Computed values

short-circuited Mo(110)/Hf0.5Zr0.5O2(001)/Mo(110) capacitor with a polar Pca2_1 film, 8 cation planes thick, ordered alloy, bcc Mo strained to fit the film, abrupt single-domain model, polarization counted from cubic fluorite, with Hf in place of all the outermost cations at its top interface, polarized away from the top interface, at the interface that the polarization points away from / r2SCAN+rVV10 (remark: not checked against measurements) / density of atomic contacts across the interface between film-side O and electrode-side Mo: 18.9 per nm² / shortest contact distance between film O and electrode Mo atoms: 2.06 Å / average length of interfacial contacts between O atoms of the film and Mo atoms of the electrode: 2.19 Å / density of atomic contacts across the interface between film-side Hf and electrode-side Mo: 27.8 per nm² / shortest contact distance between film Hf and electrode Mo atoms: 2.93 Å / average length of interfacial contacts between Hf atoms of the film and Mo atoms of the electrode: 3.43 Å